ordered Ba$_{1.5}$Sr$_{0.5}$GeO$_4$ in Amm2, no. 38; HSE06 hybrid DFT; calculated E$_g$^dir 4.428 eV
Pb$_6$SSe$_4$Te in P3m1, no. 156, +2.4% isotropic strain within the (0001) plane; HSE06 hybrid DFT; calculated E$_g$^dir 0.898 eV; strain-induced change in total energy 7.674 meV atom⁻¹; mean biaxial stress (tension positive) 1.714 GPa
alpha-ruthenocene (C$_{10}$H$_{10}$Ru), [100], [001] shear strain component = +3%; r2SCAN+D3(BJ); calculated E$_g$^dir 3.777 eV
BaLuTe$_2$H in P4/mmm, no. 123; DD-PBE0; calculated E$_g$^dir 1.508 eV
ScIn$_2$B$_2$N$_5$ in R3m, no. 160; HSE06 hybrid DFT; calculated E$_g$^dir 1.794 eV
HgPb$_2$SnS$_4$ in C2/m, no. 12; LC-ωPBE (remark: doubtful: the step to a band edge, which was taken from another method's bands, may not hold here); calculated E$_g$^dir 4.521 eV
NaLi2AcP2 in P-3m1; HSE06 hybrid DFT; calculated E$_g$^dir 1.847 eV; median energy of optical transitions 4.844 eV
ZnMg$_2$S$_2$Se in C2, no. 5; DFT (PBEsol); calculated E$_g$^dir 2.026 eV
scheelite-type NaO$_4$I in I4$_1$/a, no. 88; HSE06@PBE; calculated E$_g$^dir 3.974 eV
TlRbLi$_2$TeSe in Pm, no. 6, -1.5% isotropic strain within the (001) plane; HSE06 hybrid DFT; calculated E$_g$^dir 2.166 eV
AuAl$_3$In$_2$Se$_8$ in P-4, no. 81, in the AgAl$_3$In$_2$Se$_8$ lattice; r2SCAN meta-GGA; calculated E$_g$^dir 1.098 eV
HfO$_2$ in Pmn2$_1$, no. 31; MVS; calculated E$_g$^dir 4.902 eV; vs experiment: HfO2 (phase not stated): smallest direct gap 5.9 eV